DFT results

ωB97M-V/SMD//B3LYP-D4 gives the fourth intermediate in the aqueous cleavage of the Si-N bond of Si(NH2)2F-NHSiH3 (a cluster model of silicon nitride) by H3PO4 with H3O⁺ (3 further explicit waters, etchant at 1 mol/L, its parts already together, associative path; at this point: adduct) a Wiberg bond order (WBO) of the silicon–nitrogen bond to the leaving group of 0.49, a partial charge on the central Si from IAO population analysis of 1.81 e and an IAO partial charge of the leaving nitrogen atom of -0.93 e. ωB97M-V/SMD//B3LYP-D4 gives the third intermediate in the aqueous cleavage of the Si-N bond of SiF3-NHSiH3 (a cluster model of silicon nitride) by water (helped by H2PO4⁻) (3 further explicit waters, etchant at 1 mol/L, associative path; at this point: adduct) a Wiberg bond order (WBO) of the silicon–nitrogen bond to the leaving group of 0.44, a partial charge on the central Si from IAO population analysis of 1.93 e and an IAO partial charge of the leaving nitrogen atom of -0.94 e. ωB97M-V/SMD//B3LYP-D4 predicts that the third transition state in the aqueous cleavage of the Si-N bond of Si(NH2)2(OH)-N(SiH3)2 (a cluster model of silicon nitride) by acid hydrolysis with H3O⁺ (3 further explicit waters, etchant at 1 mol/L, associative path; at this point: Si-O forms) has a Wiberg bond order (WBO) of the silicon–nitrogen bond to the leaving group of 0.67, a partial charge on the central Si from IAO population analysis of 1.77 e, an IAO partial charge of the leaving nitrogen atom of -1.33 e and a WBI of the forming Si–O bond of 0.17. ωB97M-V/SMD//B3LYP-D4 predicts that the fourth intermediate in the aqueous cleavage of the Si-N bond of Si(NHSiH3)(NH2)2-NH2 (a cluster model of silicon nitride) by H3PO4 (3 further explicit waters, etchant at 1 mol/L, associative path; at this point: adduct) has a Wiberg bond order (WBO) of the silicon–nitrogen bond to the leaving group of 0.45, a partial charge on the central Si from IAO population analysis of 1.73 e and an IAO partial charge of the leaving nitrogen atom of -0.75 e. ωB97M-V/SMD//B3LYP-D4 predicts that the first transition state in the aqueous cleavage of the Si-N bond of Si(OH)3-N(SiH3)2 (a cluster model of silicon nitride) by HF2⁻ with NH4⁺ (3 further explicit waters, etchant at 1 mol/L, its parts already together, associative path; at this point: Si-F forms and H transfer) has a Wiberg bond order (WBO) of the silicon–nitrogen bond to the leaving group of 0.74, a partial charge on the central Si from IAO population analysis of 1.86 e, an IAO partial charge of the leaving nitrogen atom of -1.33 e and a WBI of the forming Si–F bond of 0.16. ωB97M-V/SMD//B3LYP-D4 gives the first transition state in the aqueous cleavage of the Si-N bond of Si(NH2)-NH at a corner of the cage Si4(NH)6, whose other corners bear H (a cluster model of silicon nitride) by water (3 further explicit waters, in pure water, associative path; at this point: Si-O forms and H transfer) a Wiberg bond order (WBO) of the silicon–nitrogen bond to the leaving group of 0.53, a partial charge on the central Si from IAO population analysis of 1.71 e, an IAO partial charge of the leaving nitrogen atom of -0.95 e and a WBI of the forming Si–O bond of 0.15. ωB97M-V/SMD//B3LYP-D4 predicts that the second intermediate minimum on the reaction profile for Si–N scission by HF₂⁻ in the water-solvated silicon nitride model cluster Si(NH₂)₃-NHSi(OH)₃ (3 further explicit waters, etchant at 1 mol/L, associative path; at this point: adduct) has a Wiberg bond order (WBO) of the silicon–nitrogen bond to the leaving group of 0.55, a partial charge on the central Si from IAO population analysis of 1.78 e, an IAO partial charge of the leaving nitrogen atom of -0.98 e and a WBI(Si–F, new bond) of 0.50. ωB97M-V/SMD//B3LYP-D4 gives the third intermediate in the aqueous cleavage of the Si-N bond of Si(SiH3)(NH2)2-NHSiH3 (a cluster model of silicon-rich nitride) by water (helped by H3PO4) (3 further explicit waters, etchant at 1 mol/L, associative path; at this point: adduct) a Wiberg bond order (WBO) of the silicon–nitrogen bond to the leaving group of 0.45, a partial charge on the central Si from IAO population analysis of 1.35 e, an IAO partial charge of the leaving nitrogen atom of -0.95 e and a WBI(Si–O, new bond) of 0.80. ωB97M-V/SMD//B3LYP-D4 gives the first transition state in the aqueous cleavage of the Si-N bond of Si(NHSiH3)2(OH)-NHSiH3 (a cluster model of silicon nitride) by HF with HCl (3 further explicit waters, etchant at 1 mol/L, its parts already together, associative path; at this point: Si-F forms and 2 H transfers) a Wiberg bond order (WBO) of the silicon–nitrogen bond to the leaving group of 0.82, a partial charge on the central Si from IAO population analysis of 1.80 e, an IAO partial charge of the leaving nitrogen atom of -1.18 e and a WBI of the forming Si–F bond of 0.10. ωB97M-V/SMD//B3LYP-D4 gives the first intermediate in the aqueous cleavage of the Si-N bond of Si(NH2)3-NH2 (a cluster model of silicon nitride) by HF with H3O⁺ (3 further explicit waters, etchant at 1 mol/L, its parts already together, associative path; at this point: adduct) a Wiberg bond order (WBO) of the silicon–nitrogen bond to the leaving group of 0.51, a partial charge on the central Si from IAO population analysis of 1.74 e, an IAO partial charge of the leaving nitrogen atom of -0.79 e and a WBI(Si–O, new bond) of 0.48. ωB97M-V/SMD//B3LYP-D4 gives the second intermediate in the aqueous cleavage of the Si-N bond of Si(NH2)3-NHSiH3 (a cluster model of silicon nitride) by HO2⁻ (keeping its O-O bond) (3 further explicit waters, etchant at 1 mol/L, associative path; at this point: adduct) a Wiberg bond order (WBO) of the silicon–nitrogen bond to the leaving group of 0.31, a partial charge on the central Si from IAO population analysis of 1.70 e, an IAO partial charge of the leaving nitrogen atom of -0.98 e and a WBI(Si–O, new bond) of 0.68. ωB97M-V/SMD//B3LYP-D4 predicts that the second transition state in the aqueous cleavage of the Si-N bond of Si(OH)3-NH2 (a cluster model of silicon nitride) by F⁻ (2 further explicit waters, etchant at 1 mol/L, associative path; at this point: H transfer) has a Wiberg bond order (WBO) of the silicon–nitrogen bond to the leaving group of 0.54, a partial charge on the central Si from IAO population analysis of 1.89 e and an IAO partial charge of the leaving nitrogen atom of -0.89 e. ωB97M-V/SMD//B3LYP-D4 gives the third transition state in the aqueous cleavage of the Si-N bond of SiF3-NHSi(OH)3 (a cluster model of silicon nitride) by HF with H3O⁺ (3 further explicit waters, etchant at 1 mol/L, its parts already together, associative path; at this point: Si-O forms and H transfer) a Wiberg bond order (WBO) of the silicon–nitrogen bond to the leaving group of 0.46, a partial charge on the central Si from IAO population analysis of 2.06 e and an IAO partial charge of the leaving nitrogen atom of -0.97 e. ωB97M-V/SMD//B3LYP-D4 gives the third transition state in the aqueous cleavage of the Si-N bond of Si(OH)3-NH2 (a cluster model of silicon nitride) by OH⁻ (1 further explicit water, etchant at 1 mol/L, associative path; at this point: H transfer) a Wiberg bond order (WBO) of the silicon–nitrogen bond to the leaving group of 0.36, a partial charge on the central Si from IAO population analysis of 1.83 e and an IAO partial charge of the leaving nitrogen atom of -0.76 e. ωB97M-V/SMD//B3LYP-D4 predicts that the second intermediate in the aqueous cleavage of the Si-N bond of Si(NH2)3-N(SiH3)2 (a cluster model of silicon nitride) by water (3 further explicit waters, in pure water, associative path; at this point: adduct) has a Wiberg bond order (WBO) of the silicon–nitrogen bond to the leaving group of 0.42, a partial charge on the central Si from IAO population analysis of 1.72 e, an IAO partial charge of the leaving nitrogen atom of -1.13 e and a WBI(Si–O, new bond) of 0.68. ωB97M-V/SMD//B3LYP-D4 gives the fifth transition state in the aqueous cleavage of the Si-N bond of Si(NH2)2(OH)-NHSiH3 (a cluster model of silicon nitride) by HF with HCl (3 further explicit waters, etchant at 1 mol/L, its parts already together, associative path; at this point: Si-N breaks) a Wiberg bond order (WBO) of the silicon–nitrogen bond to the leaving group of 0.09, a partial charge on the central Si from IAO population analysis of 1.88 e and an IAO partial charge of the leaving nitrogen atom of -1.02 e. ωB97M-V/SMD//B3LYP-D4 predicts that the intermediate in the aqueous cleavage of the Si-N bond of Si(NHSiH3)3-NH2 (a cluster model of silicon nitride) by HF2⁻ with NH4⁺ (3 further explicit waters, etchant at 1 mol/L, its parts already together, associative path; at this point: adduct) has a Wiberg bond order (WBO) of the silicon–nitrogen bond to the leaving group of 0.46, a partial charge on the central Si from IAO population analysis of 1.73 e, an IAO partial charge of the leaving nitrogen atom of -0.78 e and a WBI(Si–F, new bond) of 0.43. ωB97M-V/SMD//B3LYP-D4 gives the third transition state in the aqueous cleavage of the Si-N bond of Si(NH2)3-NHSi(NH2)3 (a cluster model of silicon nitride) by water (helped by H3PO4) (3 further explicit waters, etchant at 1 mol/L, associative path; at this point: H transfer) a Wiberg bond order (WBO) of the silicon–nitrogen bond to the leaving group of 0.57, a partial charge on the central Si from IAO population analysis of 1.73 e and an IAO partial charge of the leaving nitrogen atom of -1.06 e. ωB97M-V/SMD//B3LYP-D4 gives the second intermediate minimum on the reaction profile for Si–N scission by HF₂⁻ in the water-solvated silicon nitride model cluster Si(NH₂)₂F-NHSiH₃ (4 further explicit waters, etchant at 1 mol/L, associative path; at this point: adduct) a Wiberg bond order (WBO) of the silicon–nitrogen bond to the leaving group of 0.79, a partial charge on the central Si from IAO population analysis of 1.85 e and an IAO partial charge of the leaving nitrogen atom of -1.18 e. ωB97M-V/SMD//B3LYP-D4 predicts that the second reaction intermediate of Si–N bond cleavage by H2O, assisted by H₃PO₄, in the SiF₃-NH₂ cluster model of silicon nitride in water (3 further explicit waters, etchant at 1 mol/L, associative path; at this point: adduct) has a Wiberg bond order (WBO) of the silicon–nitrogen bond to the leaving group of 0.46, a partial charge on the central Si from IAO population analysis of 2.02 e, an IAO partial charge of the leaving nitrogen atom of -0.78 e and a WBI(Si–O, new bond) of 0.71. ωB97M-V/SMD//B3LYP-D4 gives the third transition state in the aqueous cleavage of the Si-N bond of Si(OH)3-NHSiH3 (a cluster model of silicon nitride) by water (helped by NH4⁺) (3 further explicit waters, etchant at 1 mol/L, associative path; at this point: Si-N breaks) a Wiberg bond order (WBO) of the silicon–nitrogen bond to the leaving group of 0.22, a partial charge on the central Si from IAO population analysis of 1.89 e and an IAO partial charge of the leaving nitrogen atom of -0.97 e. ωB97M-V/SMD//B3LYP-D4 gives TS1 for Si–N bond cleavage in Si(OH)₂F–NHSiH₃ (silicon nitride cluster model) by OH⁻ in water (3 further explicit waters, etchant at 1 mol/L, associative path; at this point: Si-O forms and 2 H transfers) a Wiberg bond order (WBO) of the silicon–nitrogen bond to the leaving group of 0.75, a partial charge on the central Si from IAO population analysis of 1.89 e, an IAO partial charge of the leaving nitrogen atom of -1.20 e and a WBI of the forming Si–O bond of 0.24. ωB97M-V/SMD//B3LYP-D4 gives the second transition state in the aqueous cleavage of the Si-N bond of Si(NH2)3-N(SiH3)2 (a cluster model of silicon nitride) by acetic acid (3 further explicit waters, etchant at 1 mol/L, associative path; at this point: 3 H transfers) a Wiberg bond order (WBO) of the silicon–nitrogen bond to the leaving group of 0.66, a partial charge on the central Si from IAO population analysis of 1.71 e and an IAO partial charge of the leaving nitrogen atom of -1.33 e. ωB97M-V/SMD//B3LYP-D4 predicts that the second transition state in the aqueous cleavage of the Si-N bond of Si(NH2)F2-NHSiH3 (a cluster model of silicon nitride) by OH⁻ (3 further explicit waters, etchant at 1 mol/L, associative path; at this point: H transfer) has a Wiberg bond order (WBO) of the silicon–nitrogen bond to the leaving group of 0.49, a partial charge on the central Si from IAO population analysis of 1.88 e and an IAO partial charge of the leaving nitrogen atom of -1.04 e.